DFT results

compound & symmetry & method & magnetic moment per atom [μ_B/atom] \\
\hline
TiNbAu & P2₁/m & r2SCAN & 0.0 \\